Simulation summary

Calculations on orthorhombic BaAlInSe₂Te₂ (space group Ama2) with PBEsol yield an orientationally averaged electronic relative permittivity εr,∞ of 7.060 and a n∞ (orientational average) of 2.657.
Calculations on NaScBi2O6 (space group R3) with PBEsol (remark: doubtful) yield an orientationally averaged electronic relative permittivity εr,∞ of 6.863 and a n∞ (orientational average) of 2.620.
With r2SCAN+D3(BJ)-ATM, we obtain for monoclinic Fr₃Cs₃H₂F₄ (space group C2/m) an orientationally averaged electronic relative permittivity εr,∞ of 2.572 and a n∞ (orientational average) of 1.604.
With EV93, we obtain for M'-YTaO4 (space group P2/c) (-1.5% biaxial strain in the (010) plane) an orientationally averaged electronic relative permittivity εr,∞ of 4.452 and a n∞ (orientational average) of 2.110.
With PBEsol, we obtain for tetragonal Na₂Ca₂SbBi (space group P4mm) (remark: doubtful) an orientationally averaged electronic relative permittivity εr,∞ of 8.140 and a n∞ (orientational average) of 2.853.
With r²SCAN, we obtain for Cs2Rb2BeAsP (space group R3m) (+2.25% biaxial strain in the (0001) plane, other dimensions held) (remark: doubtful) an orientationally averaged electronic relative permittivity εr,∞ of 4.317 and a n∞ (orientational average) of 2.078.
With r2SCAN+D3(BJ), we obtain for orthorhombic Y₂ZrO₅ (space group Cmcm) an orientationally averaged electronic relative permittivity εr,∞ of 4.149 and a n∞ (orientational average) of 2.037.
With r²SCAN, we obtain for trigonal NaInSe₂ (space group P-3m1) an orientationally averaged electronic relative permittivity εr,∞ of 6.533 and a n∞ (orientational average) of 2.556.
Calculations on tetragonal BeZn₂CdSe₄ (space group P-42m) with r²SCAN yield an orientationally averaged electronic relative permittivity εr,∞ of 6.237 and a n∞ (orientational average) of 2.497.
With LDA, we obtain for KNbO3 (space group Amm2) (+2.4% biaxial strain in the (001) plane, other dimensions held) an orientationally averaged electronic relative permittivity εr,∞ of 5.241 and a n∞ (orientational average) of 2.289. In experiments on unstrained KNbO3 (Amm2), the electronic permittivity is 4.69 and the refractive index is 2.3.
With r2SCAN+D3(BJ), we obtain for triclinic Na₂CdSnSe₃S (space group P1) an orientationally averaged electronic relative permittivity εr,∞ of 4.656 and a n∞ (orientational average) of 2.158.
With PBEsol, we obtain for Li2SnSe3 (space group Imm2) (remark: doubtful) an orientationally averaged electronic relative permittivity εr,∞ of 6.134 and a n∞ (orientational average) of 2.477.